Computed values

crystal, space group, system, method, remark, result
amorphous Ga-Zn mixed oxide with a molar Ga-to-Zn ratio of 1:5, -, "Zn atom (bonded to 3 O; 3.61 Å from the defect) at interstitial H (charge -1; as H on metal; nearest metals Zn at 1.6 Å, Zn at 1.7 Å, Zn at 3.2 Å, Zn at 3.2 Å and Zn at 3.2 Å)", LAK on r2SCAN geometries, such values missed their lab check; a learned potential made the glass; usually not the lowest form at this charge, ⁶⁷Zn quadrupolar coupling constant C_Q 56.7 MHz
β-Si3N4(0001) with 6.0 NH2 and 6.0 NH per nm², -, "C atom (in C5H15N2Si; bonded to 3 H and N; one of 4 alike) of the adsorbed product of the step N-H* + SiMe2(NMe2)2 → N-SiMe(NMe2)2* + CH4, coverage 0.67 per nm²", HSE06 ΔSCF on r2SCAN+rVV10 geometries, not checked against measurements; the product may have lower forms, C 1s binding energy shift relative to C bonded to 3 H and one N in gas-phase SiMe2(NMe2)2 -1.17 eV
gas-phase dissociation NbMe4 → NbMe3 + CH3, -, -, r2SCAN-D4//ωB97X-D3(BJ), not checked against measurements, D_0 2.73 eV
non-crystalline In–Ga–Zn oxide with [In]:[Ga]:[Zn] = 2:1:1, -, "In atom (neighbours O at 2.11, 2.15, 2.21, 2.21 and 2.22 Å; nearest metal Ga at 3.13 Å; 2.25 Å from the defect) at an O vacancy (charge +1; the missing O was bonded to 3 In and 1 Zn; nearest metals In at 2.0 Å, Zn at 2.1 Å, In at 2.3 Å, In at 2.3 Å and In at 3.7 Å)", HSE06 on r2SCAN geometries, not checked against measurements; a learned potential made the glass; it may ionize in a larger cell; this method's Ga and In couplings were 30 to 70% too small in two measured radicals; the isotropic part lacks core polarization; this form is never the stable one in HSE06, isotropic ¹¹⁵In HFCC 638 MHz; ¹¹⁵In hyperfine interaction along the principal axis of weakest coupling 618 MHz; principal ¹¹⁵In hyperfine coupling constant of intermediate magnitude 619 MHz; ¹¹⁵In hyperfine interaction along the principal axis of strongest coupling 679 MHz
a-Al2O3/a-SiO2 stack, -, Al atom (bonded to 1 H at 1.62 Å and 3 O at 1.73 to 1.82 Å; bonded to the added H; 4.6 Å into the amorphous Al2O3 from the interface) at interstitial H (charge -1; 5.4 Å into the amorphous Al2O3 from the interface) in a stack, HSE06 ΔSCF, atoms' shifts narrowly missed their lab check; one small model of the interface; includes a wider rearrangement of the stack; atoms move off their sites; the frozen core made Al's shifts 12% off in test molecules, ΔBE(Al 2p) vs. the interior mean of defect-free amorphous Al2O3 -0.92 eV
"Ru in place of Al at the RuAl(110) / TaN(0001) (WC-type, Ta-terminated) coincidence interface", -, "Γ = 1/1.51 nm⁻² (antisite atoms), 6:10 surface-cell registry, azimuthal rotation 24.7°, TaN strained 1.6% and -0.5%", RPBE, "not checked against measurements; an idealized interface, with no sites tried inside the TaN", energy of the solute at its most stable segregation site minus that on a substitutional site in bulk RuAl -0.93 eV
bixbyite In2O3, -, "molybdenum-on-indium substitution, In site, CN = 6 (O), d_avg = 2.19 Å, M = 0 μB (q = +3), 1 μB (q = +2)", r2SCAN, such values missed their lab check, "reorganisation energy λ for q = +3, starting at the q = +2 equilibrium geometry 0.74 eV; S_HR in charge state +3, from the geometry of charge state +2 15; effective phonon energy at charge +3, +3/+2 configuration coordinate 42 meV; effective phonon energy at charge +2, +3/+2 configuration coordinate 42 meV"
wurtzite GaN alloyed with Sc at 8.33% of the cation sites, -, "Ga44Sc4N48 SQS (one configuration), (0001) film strained biaxially by +2%, homogeneous +P to -P or reverse switching through the layered hexagonal structure", PBEsol, not checked against measurements, "switching barrier E_b 392.5 meV per formula unit; ΔE between final and initial polarization states, E_final − E_initial, with dopants kept on their original sites 0.0 meV per formula unit"
the reaction Ir(MeCp)(chd)* → Ir(chd)* + (MeCp)* on Ir(111) precovered with 1.2 (MeCp) per nm², -, "1.61 nm² cell, chd: 1,3-cyclohexadiene", RPBE//rev-vdW-DF2, "the path may rise further; only an estimate, as no saddle converged; the reactant is unbound in this method, so this means little", activation energy from the adsorbed reactant 2.20 eV
Co3B, Pnma, -, r2SCAN+rVV10//rev-vdW-DF2, not checked against measurements, free energy of formation at 200 °C from harmonic phonons -0.149 eV/atom; free energy of formation at 300 °C from harmonic phonons -0.150 eV/atom; free energy of formation at 400 °C from harmonic phonons -0.151 eV/atom
rhombohedral GaInO4Zn, R3m, tungsten-on-zinc substitution, r2SCAN with HSE06 band edges, an unsure finite-size correction; such peaks were too low in GaN, photoluminescence peak energy for radiative recombination of a valence-band hole with the defect in charge state +3 1.03 eV
"Int2 (Si(OH)3-OSiH3 + HF, Si–O cleavage, SiO2 cluster model, aq.)", -, "4 further explicit waters, etchant at 1 mol/L, associative path; at this point: adduct", ωB97M-V/SMD//B3LYP-D4, -, Si(central)–O(leaving) Wiberg index 0.39; intrinsic atomic orbital (IAO) charge on the Si center 1.92 e; IAO partial charge of the leaving oxygen atom -0.88 e; Wiberg bond index (WBI) for the new Si-F bond 0.52